First-principles data

V_O + N near the interface of a-Al₂O₃ on bixbyite In₂O₃(001), 7.3 Å into the bixbyite In2O3 from interface 1
functional: HSE06
remark: one site in one model; a metastable level; the defect moves or rebonds away from this site; includes a wider rearrangement of the stack; an unsure charge correction; this method missed its lab check
ε(+4/+3) − E_VBM of bixbyite In₂O₃: 1.83 eV